solid Ga(iPr-guan)3, molecular crystal, space group P-1, 2 formula units per primitive cell, hypothetical packing copied from the In analogue; rev-vdW-DF2 (remark: this method missed its lab check on differences between like compounds; this functional's sublimation energies depend on the pseudopotentials); sublimation energy at 0 K without ZPE: 150.8 kJ/mol; sublimation enthalpy at 298 K, estimated as the static lattice energy magnitude minus 2RT: 145.8 kJ/mol; crystal dissociation energy into unrelaxed monomers: 157.8 kJ/mol; monomer relaxation energy E(optimized) − E(crystal geometry): -7.0 kJ/mol
e + Ru(OH)3 → OH + Ru(OH)2+ + 2e (dissociative ionization, gas phase); B2GP-PLYP-D3(BJ)//ωB97X-D3(BJ) (remark: not checked against measurements; a ground state's spin is unsure); thermodynamic energy threshold E_thr at 0 K: 11.67 eV
amorphous In-Ga-Zn oxide (In:Ga:Zn = 2:1:1), In atom (with a share of the trapped electrons; neighbours O at 2.18, 2.20, 2.22 and 2.23 Å; nearest metal In at 3.09 Å; 2.04 Å from the defect) at an O vacancy (charge 0; the missing O was bonded to 3 In and 1 Zn; nearest metals In at 1.8 Å, In at 2.0 Å, Zn at 2.1 Å, In at 2.6 Å and Ga at 3.3 Å); r2SCAN (remark: such values missed their lab check, which had only other elements; a learned potential made the glass); QCC C_Q for In-115: 137 MHz; electric-field-gradient (EFG) asymmetry η: 0.74
C (No. 227), H–Si defect pair (H_i–Si_C), charge +1, atom: C with 3 C at 1.52 Å and 1 Si at 1.72 Å, 1.7 Å from the defect; HSE06 ΔSCF on r2SCAN geometries (remark: such values missed their lab check); C 1s binding energy shift with respect to the pristine bulk: -0.57 eV
CH3CH(CH3)NC(CH3)NC(CH3)CH3* ⟶ CH3CH(CH3)NC(CH3)NC(CH2)CH3* + H* at the Ni-terminated (100) facet of δ-phase Ni2Si (lattice constants b < a < c); harmonic transition-state theory on rev-vdW-DF2 (remark: this method missed its lab check on barriers); 200 °C forward rate constant, log10(k/s⁻¹): 7.1; 300 °C forward rate constant, log10(k/s⁻¹): 8.1; 400 °C forward rate constant, log10(k/s⁻¹): 8.7; log10 of the reverse reaction rate per site in s⁻¹ at unit coverages and 300 °C: 6.9; log10 of the reactive uptake coefficient per gas-surface collision at T = 300 °C: 0.0
aqueous cleavage of the Si-O bond of Si(CH3)(OCH3)(CH2OC(O)(C(CH3)(=CH2)))-OCH3 by acid hydrolysis with H3O⁺, 3 additional explicit water molecules, 1 M etchant, associative mechanism; ωB97M-V/SMD//B3LYP-D4 (remark: this method missed its lab check; probably too high, as the hydronium must stay beside the bond); ΔG‡ at 25 °C (maximum rise in G from the reactants or any prior minimum): 64.3 kJ/mol; log10 of the Eyring rate constant per bond (s⁻¹) at 25 °C and 1 M etchant: 1.5; Eyring log(k2/M⁻¹ s⁻¹) per bond at 25 °C and infinite dilution: 1.5
w-Al0.75Sc0.25N:Lu with Lu at 4.17% of cation sites, no applied stress, one SQS realization with cell contents Al34Sc12Lu2N48; HSE06 (remark: this method missed its lab check); calculated bandgap energy (counting any defect levels): 4.8 eV
hydroxylated (-111) surface of monoclinic HfO2 with 2.3 terminal OH/nm² and 2.3 bridging OH/nm², band of the O-H stretch of hydrogen-bonded OH bonded to two Hf (the lower in wavenumber of 2 such; one mode per cell) at the reacting site after the step O-H* + MoO2Cl2 → O-MoO2Cl* + HCl, supercell cross-section 1.3 nm²; r2SCAN+rVV10 (remark: not checked against measurements; the product may have lower forms); IR intensity per cell from the dynamic dipole normal to the surface: 21 km/mol
4-cation-layer free-standing (100) slab of α-PbO2-structured GeO2 (Pbcn), indexed with a = 4.3 Å, b = 5.3 Å, c = 4.8 Å, no adsorbates; r2SCAN+rVV10 (remark: the same calculation in HSE06 missed its lab check; the k-mesh can miss a band edge); ionization energy (IE) from the bulk VBM to the mean vacuum level of the two faces: 9.24 eV
the reaction TaCp(CO)* → Ta(Cp)* + CO* on N-terminated ε-TaN(10-11); rev-vdW-DF2 (remark: an earlier saddle may be higher); r(Ta···O) of the scissile bond in the transition structure: 2.86 Å; magnitude of the imaginary frequency at the transition state in the rigid-slab approximation: 117 cm^-1; net Bader charge of the adsorbate at the transition state: 0.09 e; ZPVE correction to the forward barrier height: -0.06 eV
Cu(iPr-amd) adsorbed on Al-terminated θ-CuAl2(001), iPr-amd: N,N'-diisopropylacetamidinate; optB88-vdW//rev-vdW-DF2 (remark: the same calculation in rev-vdW-DF2 missed its lab check); binding energy to the surface (negative if bound): -4.43 eV; E_f (vs. Cu(s), CH4(g), NH3(g), H2(g)): 5.03 eV
*CH3C(CH3)OH → *CH3C(CH3)O + *H over Cu(111); harmonic transition-state theory on RPBE//rev-vdW-DF2; 200 °C forward rate constant, log10(k/s⁻¹): 13.0; 300 °C forward rate constant, log10(k/s⁻¹): 13.1; 400 °C forward rate constant, log10(k/s⁻¹): 13.1; log10 of the reverse reaction rate per site in s⁻¹ at unit coverages and 300 °C: 2.9
hydroxylated α-cristobalite SiO2(101) (single silanols, 4.9 OH/nm²), surface O atom (bonded to Si, and to Si of the adsorbate; 0.1 Å above the adsorbate-free surface's top heavy atom) beside the adsorbed product of the step O-H* + Si2Cl6 → O-Si(SiCl3)Cl2* + HCl (SiCl3 = trichlorosilyl), coverage 0.61 × 10¹⁴ cm⁻²; r2SCAN on r2SCAN+rVV10 geometries (remark: the product may have lower forms); Bader atomic charge q(O) in the electronic ground state: -1.61 e; Bader charge on O in the core-hole state, including the charge of the hole: -0.91 e
Cl at the Σ11 (332)[1-10] symmetric tilt grain boundary in bcc Mo, solute replacing Mo at 0.5 Å from the GB plane, coverage of 1 atom per 0.93 nm²; r2SCAN (remark: this method missed its lab check); segregation energy relative to a substitutional site in bulk Mo (negative = favorable segregation): -1.55 eV
fcc Ir symmetric tilt Σ5 (310)/[001] GB with Al solute, 1 solute atom per 0.94 nm²; r2SCAN (remark: this method missed its lab check); E_seg,min (from a bulk Ir substitutional site, negative if bound): -0.18 eV
H loss from adsorbed NH3 to give NH2* and H* on Ru(0001) after preadsorption of 1.9 C5H5 per nm², cell cross-section 1.59 nm^2; harmonic transition-state theory on rev-vdW-DF2 (remark: this method missed its lab check on clean surfaces' barriers); 200 °C forward rate constant, log10(k/s⁻¹): 3.9; 300 °C forward rate constant, log10(k/s⁻¹): 5.6; 400 °C forward rate constant, log10(k/s⁻¹): 6.7; log10 of the reverse reaction rate per site in s⁻¹ at unit coverages and 300 °C: 1.4
4H-SiC, O–C defect pair (O_i–C_Si), 4H polytype, charge 0, C1 symmetry, local vibrational mode: the highest of 6, an asymmetric C-O-Si stretch; HSE06 at r2SCAN's lattice; ω_harm: 1273 cm^-1
B20 RhSi, r2SCAN-optimized geometry; HSE06 + Boltzmann transport with a constant relaxation time (remark: the same calculation in r2SCAN missed its lab check on Hall coefficients for a constant mean free path; the mean Hall coefficient's sign depends on the scattering that is assumed); ordinary RH at 295 K (low-field limit, negative if electron-like): -71.6 ×10⁻¹⁰ m³/C
amorphous ternary oxide containing gallium and zinc in a mole ratio of 5 to 1, O atom (of a hydroxyl; neighbours Ga at 1.89 Å (which has 5 O), Ga at 1.94 Å (3 O); H at 0.970 Å; 0.97 Å from the defect) at interstitial H (charge -1; as a hydroxyl; nearest metals Ga at 2.4 Å, Ga at 2.4 Å, Zn at 2.9 Å, Ga at 2.9 Å and Ga at 3.3 Å); r2SCAN (remark: not checked against measurements; a learned potential made the glass; metals trap two of the electrons, and in HSE06 such forms are almost never as stable as charge +1; without the cell's charged background, about 0.2 eV higher per unit of positive charge; with the core hole its sign may differ); initial-state ΔBE(O 1s) vs. the O mean in the defect-free film: 0.97 eV; ΔEB(O 1s, initial state) with respect to the same site in the defect-free cell: 2.05 eV
a free-standing (101) film of 5 cation layers cut from tetragonal (P42/nmc) ZrO2, indexed on a 3.6 × 3.6 × 5.2 Å cell, with 1 NH3 taken up on each face per 45 Å² cell; one-shot HSE06 on r2SCAN+rVV10 orbitals and geometries (remark: not checked against measurements; sensitive to the arrangement of H; the k-mesh can miss a band edge); mean ionization potential (IP) of the top and bottom surfaces: 6.46 eV; electron affinity averaged over both surfaces: 0.93 eV; calculated bandgap energy (counting any surface states): 5.5 eV
pre-reaction complex of the gas-phase addition RuOF4 + H2O → Ru(OH)2F4, singlet spin state; ωB97X-V; scissile H–O bond distance: 0.97 Å; H-O MBO (bond broken on reaction): 0.96; Ru–O distance (bond formed in the reaction): 2.34 Å; Mayer bond index of the Ru-O bond that the reaction creates: 0.36; H–O distance (bond formed in the reaction): 4.32 Å; Mayer bond index of the H-O bond that the reaction creates: 0.00
TiN/o-Hf0.5Zr0.5O2/TiN stack in short circuit ((001)-oriented Pca2_1 film, Ti-terminated (111) electrodes), 6 cation planes thick, ordered alloy, rock-salt TiN strained to fit the film, abrupt single-domain model, polarization counted from cubic fluorite, planes counted from the interface that the polarization points away from; r2SCAN+rVV10 (remark: not checked against measurements; the film became distorted at an interface); mean Bader charge per cation in cation plane 1: 2.18 e; mean Bader charge per cation in cation plane 2: 2.67 e; mean Bader charge per cation in cation plane 3: 2.67 e; mean Bader charge per cation in cation plane 4: 2.64 e; mean Bader charge per cation in cation plane 5: 2.54 e; mean Bader charge per cation in cation plane 6: 1.97 e
amorphous InGaZnO_x (In/Ga/Zn molar ratio 10/1/1), In atom (bonded to 5 O at 2.06 to 2.29 Å), no defects, quench #1; r2SCAN (remark: such values missed their lab check, which had only other elements; a learned potential made the glass; the sign means little, as η is near 1); QCC C_Q for In-115: 181 MHz; electric-field-gradient (EFG) asymmetry η: 0.99
AlN (No. 216), Cd_Al at the ISF on the (111) plane, charge state -1, relative to its bulk site on the lower-energy side of the polar fault; r2SCAN (VASP) (remark: not checked against measurements; uncertain by about 0.02 eV from the potential step across the fault); site energy at 0.3 Å from the fault center toward the cation face (hexagonal stacking): 0.471 eV; site energy E_site in hexagonal (ABA) stacking at a distance of 2.2 Å from the central plane of the fault in the anion-face direction: 0.128 eV; site energy ΔE in a cubic stacking environment, 2.8 Å from the centre of the planar defect towards the cation-terminated face: 0.570 eV; relative defect energy ΔE at a cubic (k) site 4.7 Å from the fault mid-plane towards the anion-polar face: -0.035 eV; relative defect energy ΔE at a cubic (k) site 12.3 Å from the fault mid-plane towards the anion-polar face: 0.001 eV
Si–O bond cleavage in the titanium silicate cluster model Si(OH)3–OTi(OH)3 by F⁻ in aqueous solution, 3 additional explicit water molecules, 1 M etchant, associative mechanism; ωB97M-V/SMD//B3LYP-D4 (remark: this method missed its lab check; the metal has fewer neighbors than in many solids, so may react far more easily than its film; the metal may hold too few waters; forms with a further bridge, which can be much lower, were left out); ΔG‡ at 25 °C (maximum rise in G from the reactants or any prior minimum): 41.0 kJ/mol; log10 of the Eyring rate constant per bond (s⁻¹) at 25 °C and 1 M etchant: 5.6
alpha-SnO (P4/nmm), Pb on Sn's site; DD-RSH-CAM (remark: this method missed its lab check); sole stable charge state: 0.00 e
WNiP2 (No. 194), r2SCAN-optimized geometry; HSE06; resistivity–mean free path product for transport along a, constant-λ approximation: 26.2 ×10⁻¹⁶ Ω m²; (ρ₀λ)_c, constant mean free path: 22.7 ×10⁻¹⁶ Ω m²; resistivity × mean free path (constant MFP, based on direction-averaged conductivity): 24.9 ×10⁻¹⁶ Ω m²
6-atom W cluster on CH3-covered Si(111) with full coverage of one CH3 on each top-layer Si atom, lowest total energy among the structures sampled, no cluster-surface reaction; HSE06+D3(BJ)//r2SCAN+rVV10 (remark: the same calculation in r2SCAN+rVV10 missed its lab check; the program warned about an electronic state); Eb = (E_slab + n E_atom − E_cluster/slab)/n: 4.25 eV
O/Rh(111) (fcc Rh) at 8.0 O atoms/nm² after random deposition and annealing, averaged over 2 configurations, surface cell area 100 Å²; r2SCAN + Boltzmann transport (remark: this method missed its lab check); diffuse scattering fraction 1 - p (0 for specular scattering): 0.905; dρ/d(1/t) per surface in the thick-film limit: 4.69 μΩ cm nm
α-AlF3(01-12) at the pentacoordinated surface site, reaction Al* + 3 F* + CH3SH(g) → Al vacancy + AlF2(SCH3)(g) + HF(g) at a top Al atom (originally bonded to 5 F), 1.92 nm^2 surface supercell; rev-vdW-DF2//r2SCAN+rVV10 (remark: r2SCAN+rVV10 missed its lab check on which materials etch); net reaction energy per atom removed: 5.46 eV
electron-induced heterolysis Cu(OAc)2 → Cu(OAc)⁺ + OAc⁻ in the gas phase; ωB97M-V//ωB97X-D3(BJ) (remark: not checked against measurements); thermodynamic energy threshold E_thr at 0 K: 8.89 eV
amorphous InGaZnO_x (In/Ga/Zn molar ratio 3/1/1), O atom (neighbours In at 2.09 Å (which has 5 O), In at 2.17 Å (5 O), In at 2.19 Å (5 O); 2.44 Å from the defect) at an O vacancy (charge +2; the missing O was bonded to 4 In; nearest metals In at 2.3 Å, In at 2.4 Å, In at 2.5 Å, In at 2.6 Å and In at 3.6 Å); LAK with a full core hole on r2SCAN geometries (remark: such values missed their lab check; a learned potential made the glass); oxygen K-edge absorption threshold shift ΔE relative to the same atom in the absence of the defect: -0.33 eV; O K-edge XANES centroid shift (same atom, with defect minus without): -0.28 eV